With GGA-PBEsol, we obtain for the (001) fcc gold surface (16.3 Å film) a surface energy of 1.19 J/m^2. Measurements on Au (fcc, Fm-3m) find a mean surface energy of 1.4 J/m².
Calculations on the (001) lacunar spinel Nb4GaSe8 surface (10.4 Å film) with GGA-PBEsol yield a surface energy of 0.41 J/m^2.
With GGA-PBE, we obtain for the (110) surface of RuAl2 (I4/mmm) (4.4 Å film) (remark: doubtful: it includes the strain energy of another functional's geometry) a surface energy of 1.75 J/m^2.
Calculations on the (100) tetragonal Zr2SrBaO6 surface (No. 121) (8.8 Å film) with rigid-ion Morse (force field) yield a surface energy of 1.95 J/m^2.
With PET-OMat-S (machine-learned potential), we obtain for the (100) surface of HfVO4 (Cmmm) (6.5 Å film) a surface energy of 0.55 J/m^2.
With SevenNet-0 (machine-learned potential), we obtain for the (11-20) surface of TlPb (R-3m) (5.1 Å film) a surface energy of 0.17 J/m^2.
With MS2, we obtain for the (100) face of byströmite (magnesium antimonate) (7.1 Å film) (remark: doubtful: it includes the strain energy of another functional's geometry) a surface energy of 1.42 J/m^2.
With PET-OMat-S (machine-learned potential), we obtain for the (010) hexagonal Ti2SiGe surface (No. 187) (5.2 Å film) a surface energy of 1.47 J/m^2.
Calculations on the (111) fcc palladium surface (8.9 Å film) with LDA (VWN) (remark: doubtful: it includes the strain energy of another functional's geometry) yield a surface energy of 1.90 J/m^2. As measured, Pd (fcc, Fm-3m) has a mean surface energy of 2.1 J/m².
With PET-OMAD-S (machine-learned potential), we obtain for the (11-20) trigonal Ga2NAs surface (No. 156) (5.4 Å film) a surface energy of 0.39 J/m^2.
With r²SCAN, we obtain for the (100) tetragonal Co2YGe2 surface (No. 139) (3.9 Å film) (remark: doubtful: it includes the strain energy of another functional's geometry) a surface energy of 1.81 J/m^2.
With r²SCAN, we obtain for the (111) fluorite-type Ga2Au surface (7.0 Å film) (remark: doubtful: it includes the strain energy of another functional's geometry) a surface energy of 0.73 J/m^2.
With PET-OMat-S (machine-learned potential), we obtain for the (11-20) trigonal NbVCN surface (No. 156) (4.4 Å film) a surface energy of 2.61 J/m^2.
With SevenNet-l3i5 (machine-learned potential), we obtain for the (110) tetragonal CuRu2Ti surface (No. 123) (6.5 Å film) a surface energy of 2.31 J/m^2.
Calculations on the (010) monoclinic SnHfO4 surface (No. 14) (4.8 Å film) with GGA-PBEsol yield a surface energy of 1.34 J/m^2.
With PET-OMAD-S (machine-learned potential), we obtain for the (001) pseudobrookite magnesium dititanate surface (5.1 Å film) a surface energy of 1.35 J/m^2.
Calculations on the (10-10) hexagonal LiCaAs surface (No. 189) (6.2 Å film) with GGA-PBE yield a surface energy of 0.93 J/m^2.
With PBE+D3(BJ), we obtain for the (11-20) surface of ZnSnN2 (R3m) (6.8 Å film) (remark: doubtful: it includes the strain energy of another functional's geometry) a surface energy of 1.46 J/m^2.
With SCAN, we obtain for the (010) monoclinic Al3Ga2P2As3 surface (No. 8) (7.9 Å film) (remark: doubtful: it includes the strain energy of another functional's geometry) a surface energy of 0.86 J/m^2.
Calculations on the (110) CsCl-type AgSc surface (14.6 Å film) with MACE-MPA-0 (machine-learned potential) yield a surface energy of 1.05 J/m^2.
Calculations on the (11-20) surface of CdZnO2 (R3m) (8.4 Å film) with PET-OMat-S (machine-learned potential) yield a surface energy of 0.63 J/m^2.
With PET-OMat-S (machine-learned potential), we obtain for the (100) α-ThSi2-type lanthanum disilicide surface (4.3 Å film) a surface energy of 0.94 J/m^2.
Calculations on the (110) face of cubic CdO (cadmium oxide) (No. 216) (10.9 Å film) with GGA-PBE yield a surface energy of 0.69 J/m^2. Experiment gives CdO (Fm-3m) a mean surface energy of 0.5 J/m² (rough surface enthalpy from heat of dissolution of powder, heat of solution calorimetry).
With r²SCAN, we obtain for the (11-20) rhombohedral Zn4MnSe5 surface (No. 160) (6.1 Å film) a surface energy of 0.46 J/m^2.
Calculations on the (100) tetragonal Sn2Pb3SeTe4 surface (No. 107) (8.9 Å film) with GGA-PBEsol yield a surface energy of 0.30 J/m^2.
Calculations on the (100) surface of BAl2P2As (Imm2) (5.5 Å film) with r²SCAN yield a surface energy of 1.06 J/m^2.
Calculations on the (010) face of orthorhombic Ta2O5 (tantalum pentoxide) (No. 59) (19.7 Å film) with GGA-PBE yield a surface energy of 0.61 J/m^2.
With EAM (force field), we obtain for the (0001) trigonal Al3Cu2 surface (No. 164) (5.0 Å film) a surface energy of 0.99 J/m^2.
With SevenNet-0 (machine-learned potential), we obtain for the (110) tetragonal ZnBeO2 surface (No. 122) (7.6 Å film) a surface energy of 1.03 J/m^2.
Calculations on the (101) tetragonal Mn2BaP2 surface (No. 139) (10.8 Å film) with GGA-PBEsol yield a surface energy of 1.36 J/m^2.
Calculations on the (11-20) rhombohedral Al2PAs surface (No. 160) (7.9 Å film) with LDA (remark: doubtful: it includes the strain energy of another functional's geometry) yield a surface energy of 0.95 J/m^2.
With PET-OMat-S (machine-learned potential), we obtain for the (110) surface of Pb5S4Te (I4/m) (6.7 Å film) a surface energy of 0.28 J/m^2.